{"compound": "Cr4GaLiO8", "space_group": "F-43m", "method": "G0W0@r2SCAN", "smallest same-spin direct gap from G0W0 on top of r²SCAN [eV]": 3.85, "exchange splitting of the conduction band minimum from G0W0 on top of r2SCAN [eV]": 0.00, "QP gap Eg from r2SCAN-based G0W0 [eV]": 3.85, "quasiparticle spin splitting of the VB edge in r²SCAN-based G_0W_0 [eV]": 0.00}